At the r2SCAN level, the (210) facet of Co₇Fe₉ [Pm3̄m] shows a surface formation energy of 2.94 J/m2. According to Monte Carlo on r²SCAN's valleys, ZnLaCsTe₃ [Cmcm] (bands: r2scan, direction: fastest, kelvin: 300, field: 100, length: 50) (remark: with couplings borrowed from higher states) has an electron v_avg from x = 0 to 50 nm under an applied field of 100 kV/cm of 0.58 10⁷ cm/s and a Monte Carlo electron mobility along the field of 65 cm²/Vs.